formula; case; functional; remark; result
fivefold-coordinated site on the α-AlF3 (01-12) surface; reaction Al* + F* + Hdmae(g) → Al(dmae)* + HF(g) (dmae = 2-dimethylaminoethoxide) at a top Al atom (originally bonded to 5 F), surface unit cell of 1.92 nm²; HSE06-D3(BJ)//r2SCAN+rVV10; not checked against measurements; ligand uptake energy (negative = exothermic) -0.88 eV
C-doped BP (F-43m, 6.7×10²⁰ cm⁻³, 1.56% of B sites substituted); periodically doped with neutral impurities, r2SCAN cell parameters from before doping, excluding SOC; HSE06 on r2SCAN geometries; not checked against measurements; εF − εc for the undoped host with a jellium background at matched electron concentration 0.201 eV
NH2/H-terminated GaN(10-10) (one NH2 on each top-layer Ga, one H on each top-layer N); "Cl atom (bonded to Mo; Cl-Mo 2.32 Å) of intact adsorbed MoO2Cl2, areal coverage of 1.01 per square nanometer"; HSE06 ΔSCF on r2SCAN+rVV10 geometries; not checked against measurements; Cl 2p3/2 binding energy minus that of Cl bonded to Mo in gaseous MoO2Cl2 -3.93 eV
La atom dissolved interstitially in amorphous TaC; largest interstitial voids as initial sites, relaxed, arithmetic mean over sites; r²SCAN; "not checked against measurements; a learned potential made the glass; an estimate, as the glass settled further at some sites; the glass settled further at some sites"; insertion energy relative to bulk La -0.18 eV
Ge; complex of a substitutional Si impurity and a substitutional N impurity, at the measured lattice, charge -1, Cs symmetry, local vibrational mode: the 3rd highest of 5, mainly a stretch of Ge-Si; HSE06; -; harmonic vibrational frequency (64-site supercell, single k-point) 388 1/cm
GaF3(01-12) + 1 GaF3 unit; reaction Ga(HCOO)2* + F* + HCOOH(g) → Ga(HCOO)3* + HF(g) at the added Ga atom (originally bonded to 6 F), surface unit cell of 2.01 nm²; RPBE//r2SCAN+rVV10; "not checked against measurements; a state is an ion pair, not a neutral adsorbed molecule; a state may be metastable"; ligand uptake energy (negative = exothermic) 0.36 eV
amorphous InGaZnO_x (In/Ga/Zn molar ratio 1/3/2); O atom (neighbours Ga at 1.85 Å (which has 4 O), Zn at 1.88 Å (4 O), Ga at 1.92 Å (4 O)), quenched structure 8, no defects, broadening of 1 eV, energy axis shifted so the ZnO peak matches experiment; r2SCAN with a full core hole; "such values missed their lab check; a learned potential made the glass"; "X-ray absorption onset E_onset at the O K edge (0.25 Mb criterion) 532.95 eV; intensity-weighted mean energy of the O K-edge absorption (528–548 eV) 538.70 eV; O K-edge XANES peak energy (peak 1 of 3) 535.0 eV; O K-edge absorption peak energy (2nd of 3 peaks) 538.0 eV; E_peak (O K-edge absorption, peak 3 of 3) 545.0 eV"
thermal Ir ALD process (precursor: Ir(CH2CHCHCH2)(C5H5), reactant: NH3, substrate: Ir(211)); doses: 10 Pa for 2 s then 100 Pa for 10 s, with 5 s purges; a mean-field microkinetic model on optB88-vdW//rev-vdW-DF2 (worse than guessing on published processes); "this model missed its lab check; every site acts as a step edge in the model; the precursor already loosens a ligand as it lands; the model has no sink for the precursor's carbon, so any that stays limits growth; self-limited growth"; net growth per cycle of iridium at a deposition temperature of 400 °C 13 atoms/nm²